Calculated properties

formula  symmetry  theory  magnetic moment [μB/atom]
CdAuPr  P63/mmc  DFT-PBE  0.81